Simulation summary

r2SCAN+rVV10 predicts that monoclinic CsSn₃Cl₈ (Cm) has a computed band gap with spin-orbit coupling of 0.00 eV.
HSE06 gives tetragonal BaPd₂Sb₂ (I4/mmm) a computed band gap with spin-orbit coupling of 0.00 eV.